Calculated properties

Compound & Space group & Case & experimental value & Method & Theoretical band-gap energy [eV] \\
\hline
Sr₇Mg₅Cd₁₂As₁₆ & P3̄m1 & - & - & G0W0 with spin-orbit coupling & 1.16 \\
Ga₇TcSi₈O₂₈ & P1 & - & - & HSE06 & 1.79 \\
ordered Mg₀.₉₃₇₅Cd₀.₀₆₂₅O & Im3̄m & - & - & HSE06 & 5.68 \\
Nb₅MoSb₂ & P4̄m2 & - & - & r2SCAN & 0.00 \\
α-N₂O₄ & - & - & - & HSE06 & 4.41 \\
Y₇Sc₄AlN₁₂ & P3m1 & - & - & r2SCANh & 1.46 \\
NbFe₁₀Co₁₈Ni₄Cu₂Ga₁₃ & Pm & - & - & r2SCAN & 0.00 \\
double perovskite Ba₂ScNbO₆ & - & - & - & HSE06 & 4.28 \\
LiMgAlSi3As6 & P21 & - & - & r2SCAN & 1.46 \\
EuTa7O19 & P6322 & - & - & HSE06 & 2.77 \\
Sr₅O₂(AsO₄)₂ & P2₁ & - & - & HSE06 & 4.27 \\
BiHf₇Si₇BO₃₂ & Pmm2 & - & - & HSE06 & 1.66 \\
IrTaO4 & C2/c & - & - & HSE06 & 2.27 \\
NbMoCo₂Si₂ & Pmn2₁ & - & - & r2SCAN & 0.00 \\
BeSi2C3 & P63/mmc & - & - & HSE06 & 1.62 \\
ordered Ac₂Te₀.₅S₂.₅ & Cc & - & - & HSE06 & 2.88 \\
SrMg₂As₂ & P3̄m1 & - & - & HSE06 & 1.95 \\
CdAs₄ & P2₁/c & start: HSE06 & - & GW (G0W0 from HSE06) & 0.40 \\
brucite Mg(OH)₂ & - & - & - & HSE06 & 6.45 \\
YAl(BO₃)₂ & Ibam & - & - & HSE06 & 6.34 \\
BaSrWO5 & Pnma & - & - & r2SCAN & 3.23 \\
YAgThTe₄ & P2₁/m & - & - & r2SCAN+D4 & 1.58 \\
La₃ZnGaSeS₆ & P6₃ & - & - & r2SCAN+rVV10 & 2.38 \\
SiO₂ & C2/m & - & SiO2 (phase not stated): band gap = 9.0 eV (300 K) & HSE06 & 7.38 \\
Y7As3Se6 & P-31m & - & - & HSE06 & 0.96 \\
Au₂TiAl & Fm3̄m & - & - & r2SCAN & 0.00 \\
Ca₃GeSe₂S₂ & P3₁ & - & - & G0W0 with spin-orbit coupling & 1.90 \\
ZnBeSi₂N₄ & Pc & - & - & HSE06 & 6.03 \\
Hg2Mo3I7Br & P-1 & - & - & HSE06 & 2.23 \\
TlY₃O₆ & R3̄ & - & - & HSE06 & 3.67 \\
Bi₃O₄Cl & P2/c & - & Bi3O4Cl (C2/c): band gap = 2.79 eV (powder, indirect) & HSE06 & 3.50 \\
Na2ZrSnS4 & P2/c & - & - & DD-r2SCANH with spin-orbit coupling & 1.69 \\